First-principles data

LiTcF6 (Fm-3m) by PBEsol => softest optical mode frequency at q = 0 (negative if unstable) 20.72 1/cm
La2PSe (#166) by PBEsol => formation enthalpy -1.87 eV per atom
Zn2Ir (#225) by SevenNet-0 (machine-learned potential) => formation enthalpy 0.05 eV per atom
BiCo2K3O6 (#12) by AM05 (remark: not the ground state) => total magnetic moment per atom 0.50 μB/atom
2H-CuYO2, uniaxially strained by +0.8% along [0001] by DD-RSH-CAM => calculated band gap E_g 5.08 eV; vs measured: unstrained CuYO2 (phase not stated): optical gap 3.5 eV
Hf3GeO8 (#71) by PET-OMat-S+D3(BJ) (machine-learned potential) => average volume per atom 11.8 Å3/atom
AgSr2O2Cl (#166) by PBEsol => average volume per atom 21.7 Å3/atom
Al2SeS (#160) by GAM (remark: doubtful: it includes the strain energy of another functional's geometry) => formation enthalpy -0.13 eV per atom
Hf3Ir2Cu (P4/mmm) by HSE06 => average volume per atom 17.3 Å3/atom
tetragonal strontium hafnate (#140), biaxial ε_∥ = -0.75%, (110) plane by PBEsol => static dielectric constant ε_0 40.0; vs measured: unstrained SrHfO3 (Pnma): static permittivity 31 (ceramic, at 1 MHz)
VMo3N4 (P-6m2), +3.6% shear strain between [0001] and [1-100] by PBEsol => electron-phonon resistivity at 300 K 18.9 micro-ohm cm
Mo2TiNb2 (#139) by PET-OMat-S (machine-learned potential) => softest optical mode frequency at q = 0 (negative if unstable) 87.71 1/cm